Q: What does HSE06 hybrid DFT give for Zr replacing Bi (Zr(Bi)) in monoclinic Bi1 H1 O6 Se2 [Cc, No. 9]?
A: The transition level (1−/1+) above Ev is 2.84 eV and the transition level (1−/1+) below Ec is 2.04 eV.